Simulation summary

a dielectric-dependent hybrid with spin–orbit coupling run on PbHf0.25Ge0.75O3/NaSbO3 heterojunction grown on LSAT(001) finished: hole barrier from the first layer into the second = 1.70 eV, calculated first layer's gap = 3.13 eV, calculated second layer's gap = 3.63 eV
r2SCAN+rVV10 with HSE06 band edges run on cubic GaP(110)/SiC(110) (F-43m) junction finished: valence offset (film less substrate) = 0.784 eV, conduction offset (film less substrate) = 0.773 eV
a dielectric-dependent hybrid with spin–orbit coupling run on NaSbO3/PbSn0.25Ti0.75O3 heterojunction grown on SrTiO3(001) finished: hole barrier from the first layer into the second = -1.88 eV, calculated first layer's gap = 3.31 eV, calculated second layer's gap = 2.54 eV
r2SCAN+rVV10 with HSE06 band edges run on P63mc PbI2(0001) [4H polytype] on R-3m KErTe2(0001) (remark: 4f levels left out) finished: valence offset (film less substrate) = -3.27 eV, conduction offset (film less substrate) = -2.72 eV
r²SCAN run on magnesium niobium molybdenum boride (MgNb2MoB4) (P3m1, trigonal) finished: density = 6.21 g/cm³, cohesive energy = 6.14 eV/atom, states at Fermi level = 0.333 per eV per atom
r2SCAN+rVV10 with HSE06 band edges run on perovskite YScO3(001)/cubic CdTe(110) junction finished: valence offset (film less substrate) = -2.05 eV, conduction offset (film less substrate) = 2.96 eV
HSE06 with spin–orbit coupling run on In0.0625Ga0.9375As/AlP heterojunction grown on GaAs0.1875P0.8125(001) finished: electron barrier from the first layer into the second = -0.403 eV, hole barrier from the first layer into the second = 1.32 eV, calculated first layer's gap = 1.31 eV, calculated second layer's gap = 2.23 eV
r2SCAN+rVV10 run on tetragonal SnO2(110)/rhombohedral SbI3(10-11) finished: work of separation = 0.790 J/m², shortest distance across = 2.07 Å, interface dipole = 0.606 eV